DFT results

formula; symmetry; method; result
Ga8SbAs7; F-43m; r2SCAN; "band centre from the valence band top (filled shells, Sb 5p) -2.72 eV; electrons per atom (filled shells, As 4s) 1.4; band centre from the valence band top (filled shells, As 4s) -11.14 eV; electrons per atom (filled shells, As 4p) 3.6; band centre from the valence band top (filled shells, As 4p) -3.19 eV"
Ac2PH2I; P-3m1; r2SCAN; "band centre from the valence band top (filled shells, H 1s) -2.23 eV; electrons per atom (filled shells, I 5p) 5.2; band centre from the valence band top (filled shells, I 5p) -3.24 eV"